## SnVO4 (space group Pnc2)
PET-OMat-S (machine-learned potential) results
softest optical mode frequency at q = 0 (negative if unstable): -306.1 cm^-1

## tetragonal TiPbO3, +2.4% uniaxial strain along [100], other dimensions held
DFT-PBE results
softest optical mode frequency at q = 0 (negative if unstable): 91.31 cm^-1
direction-averaged optical dielectric constant: 6.029
zero-frequency electronic refractive index (directional average): 2.455
observed: unstrained TiPbO3 (P4mm): electronic permittivity = 6.25; unstrained TiPbO3 (tetragonal, P4mm): refractive index = 2.75 (at 589 nm)

## NbTaC2 (space group P-6m2), +1.6% biaxial strain in the (0001) plane, other dimensions held
DFT-PBE results
softest optical mode frequency at q = 0 (negative if unstable): 196.1 cm^-1

## Hf2WSiO8 (space group Pm)
PET-OMat-S (machine-learned potential) results
softest optical mode frequency at q = 0 (negative if unstable): -176.8 cm^-1

## Cu2GaAlO4 (space group P-3m1), +1.2% biaxial strain in the (0001) plane
DFT-PBEsol results
softest optical mode frequency at q = 0 (negative if unstable): 60.54 cm^-1
direction-averaged optical dielectric constant: 5.714

## Hf3Ag2La2O10 (space group I4/mmm)
MACE-MPA-0+D3(BJ) (machine-learned potential) results
softest optical mode frequency at q = 0 (negative if unstable): -110.4 cm^-1

## CuPt-ordered GaInSb2 (space group R3m)
DFT (LDA) results
softest optical mode frequency at q = 0 (negative if unstable): 35.58 cm^-1

## Al3GaAs4 (space group Amm2), -3% uniaxial strain along [100]
DFT-PBEsol results
softest optical mode frequency at q = 0 (negative if unstable): 59.62 cm^-1

## HfSeTe (space group P2/m), +1.2% uniaxial strain along [100]
PBE+D3(BJ) results
softest optical mode frequency at q = 0 (negative if unstable): -43.40 cm^-1

## Ga2Sc2YN5 (space group R3m)
MACE-MPA-0 (machine-learned potential) results
softest optical mode frequency at q = 0 (negative if unstable): 69.93 cm^-1

## Cs2HgTe (space group Fm-3m)
DFT-PBEsol results
softest optical mode frequency at q = 0 (negative if unstable): 29.84 cm^-1
direction-averaged optical dielectric constant: 6.632
zero-frequency electronic refractive index (directional average): 2.575
refractive index difference n_e − n_o: 0.000

## half-Heusler TiCoSb (space group F-43m), -2.4% biaxial strain in the (111) plane
DFT-PBE results
softest optical mode frequency at q = 0 (negative if unstable): 234.6 cm^-1
direction-averaged optical dielectric constant: 20.09
zero-frequency electronic refractive index (directional average): 4.483